First-principles data

H on S's site in Ge4Se3S in P-1 (an ordered alloy) was studied in r2SCAN+rVV10, where its Bader charge of the H atom (defect charge +1) equals -0.37 e and its Bader charge of the H atom (defect charge -1) equals -0.38 e. H$_{O}$ in cubic La$_{2}$O$_{3}$ in Ia-3 was studied in r2SCAN, where its Bader charge of the H atom (defect charge +1) equals -0.70 e.